formula  system  theory  remark  result
bare MgO(100)  ordered monolayer of the phosphonic acid C4H11O3P (R-PO(OH)2 → RPO3H* + H*, R = butyl, H* on a surface anion), 3.79 molecules per nm², 1 per cell  r²SCAN+rVV10 on rev-vdW-DF2 geometries  not checked against measurements  monolayer formation energy per molecule from the uncoated substrate and the vapor (negative values favorable) -2.73 eV
bare rutile TiO2(110)  ordered monolayer of the amine C10H6F17N (R-NH2 → RNH2*, R = 1H,1H,2H,2H-perfluorodecyl), 2.61 molecules per nm², 1 per cell  BEEF-vdW on rev-vdW-DF2 geometries  not checked against measurements; sensitive to the slab's thickness  monolayer formation energy per molecule from the uncoated substrate and the vapor (negative values favorable) -1.87 eV
(001) face of bare monoclinic ZrO2  ordered monolayer of the amine C8H19N (R-NH2 → RNH2*, R = octyl), 2.48 molecules per nm², 2 per cell  rev-vdW-DF2  not checked against measurements; the surface may rebuild to a lower form; includes a rearrangement of the surface  monolayer formation energy per molecule from the uncoated substrate and the vapor (negative values favorable) -2.12 eV; areal reaction energy ΔE/A (uncoated surface and gas as reference, ΔE < 0 favorable) -5.3 eV/nm²
bare (1-102)-oriented α-Al2O3 substrate  ordered monolayer of the alcohol C4H10O (R-OH → RO* + H*, R = butyl, H* on a surface anion), 2.74 molecules per nm², 2 per cell  r²SCAN+rVV10 on rev-vdW-DF2 geometries  not checked against measurements; protons moved, so the layer isn't quite the equation's product  monolayer formation energy per molecule from the uncoated substrate and the vapor (negative values favorable) -2.21 eV
bare (100)-oriented copper surface  ordered monolayer of the carboxylic acid C13H23F3O2 (R-COOH → RCOO* + ½ H2, R = 12,12,12-trifluorododecyl), 4.51 molecules per nm², 2 per cell  optB88-vdW on rev-vdW-DF2 geometries  not checked against measurements  monolayer formation energy per molecule from the uncoated substrate and the vapor (negative values favorable) -2.41 eV
bare tetragonal SrTiO3(001), TiO2-ended  ordered monolayer of the carboxylic acid C9H18O2 (R-COOH → RCOO* + H*, R = octyl, H* on a surface anion), 3.3 molecules per nm², 1 per cell  optB88-vdW on rev-vdW-DF2 geometries  not checked against measurements  monolayer formation energy per molecule from the uncoated substrate and the vapor (negative values favorable) -3.13 eV
bare (111)-oriented platinum surface  ordered monolayer of the carboxylic acid C13H10O2 (R-COOH → RCOO* + ½ H2, R = biphenyl-4-yl), 5 molecules per nm², 2 per cell  r²SCAN+rVV10 on rev-vdW-DF2 geometries  not checked against measurements  monolayer formation energy per molecule from the uncoated substrate and the vapor (negative values favorable) -1.11 eV; work function of the bare surface 5.84 eV
bare (0001)-oriented rhenium surface  ordered monolayer of the carboxylic acid C7H6O2 (R-COOH → RCOO* + ½ H2, R = phenyl), 4.36 molecules per nm², 2 per cell  rev-vdW-DF2  not checked against measurements; a ring has leant over, and binds through its carbons  monolayer formation energy per molecule from the uncoated substrate and the vapor (negative values favorable) -1.81 eV; areal reaction energy ΔE/A (uncoated surface and gas as reference, ΔE < 0 favorable) -7.9 eV/nm²
pristine AlN(10-10)  ordered monolayer of the amine C6H7N (R-NH2 → RNH2*, R = phenyl), 4.32 molecules per nm², 2 per cell  optB88-vdW on rev-vdW-DF2 geometries  not checked against measurements; protons moved, so the layer isn't quite the equation's product  monolayer formation energy per molecule from the uncoated substrate and the vapor (negative values favorable) -3.05 eV
hydroxylated wurtzite ZnO(0001), with 5.6 bridging OH per nm²  ordered monolayer of the silanetriol C10H7F17O3Si (O-H* + R-Si(OH)3 → O-Si(OH)2R* + H2O, R = 1H,1H,2H,2H-perfluorodecyl), 2.77 molecules per nm², 1 per cell  BEEF-vdW on rev-vdW-DF2 geometries  not checked against measurements; the polar slab has an unscreened field; the silanes aren't cross-linked; protons moved, so the layer isn't quite the equation's product; includes a rearrangement of the surface  monolayer formation energy per molecule from the uncoated substrate and the vapor (negative values favorable) -2.34 eV
bare (111)-oriented nickel surface  ordered monolayer of the thiol C12H23F3S (R-SH → RS* + ½ H2, R = 12,12,12-trifluorododecyl), 4.81 molecules per nm², 1 per cell  BEEF-vdW on rev-vdW-DF2 geometries  not checked against measurements  monolayer formation energy per molecule from the uncoated substrate and the vapor (negative values favorable) -1.95 eV; work function of the bare surface 5.28 eV